DFT results

- hydroxylated α-cristobalite SiO<sub>2</sub>(101) (4.9 single silanols/nm²), aniline adsorbed, 1.63 nm² supercell: ωB97M-V//r2SCAN+rVV10 (remark: not checked against measurements) molecular adsorption energy, E(surface + molecule) − E(surface) − E(molecule) -0.86 eV